Simulation summary

We ran r2SCAN meta-GGA on Ni₅Pt₄Au in P4/mmm and found that its absorption cross section per particle volume (C_abs/V) for a small sphere immersed in water, 400 to 700 nm is 15 μm²/μm³ and its absorption cross section per particle volume (C_abs/V) for a small sphere immersed in water, 700 to 1350 nm is 3.1 μm²/μm³.
We ran r2SCAN meta-GGA on NdFe₄P₁₂ in Im-3 and found that its perceptual lightness L* is 74, its a* is 1, its b* (CIELAB color) is 1 and its chroma C* is 2.
We ran r2SCAN meta-GGA on ZrTi₂Pd₄As₄ in Pm and found that its resistivity–mean free path product along the worst axis is 220 ×10⁻¹⁶ Ω m².
We ran r2SCAN+U on InAlCrF₆ in C2 and found that its Pugh ratio (K/G) is 2.84, its longitudinal acoustic velocity is 3.82 km/s, its v_t is 1.87 km/s, its average sound velocity is 2.10 km/s, its θ_D is 248 K and its κ_ph,min is 0.66 W m-1 K-1.
When NbMnRuSn in F-43m is calculated with r2SCAN meta-GGA, the DOS(E_F) (with SOC) is 0.53 per eV per atom.
We ran r2SCAN meta-GGA on MgPdPtCu in Pmmm and found that its electric field gradient V_zz at Mg is 0.71 ×10²¹ V/m², its (V_xx − V_yy)/V_zz at the Mg site is 0.69, its size of the Mg NMR quadrupolar coupling C_Q is 3.44 MHz, its highest-frequency Mg NQR line is 0.957 MHz, its electric field gradient V_zz at Pd is -6.44 ×10²¹ V/m² and its (V_xx − V_yy)/V_zz at the Pd site is 0.92.
When SnAt₂ in P6₃mc is calculated with r2SCAN meta-GGA, the r2SCAN E_g w/o SOC is 1.29 eV.
When La₃Ir₂Cu₃ in Cmcm is calculated with r2SCAN meta-GGA, the resistivity–mean free path product along the worst axis is 43.5 ×10⁻¹⁶ Ω m².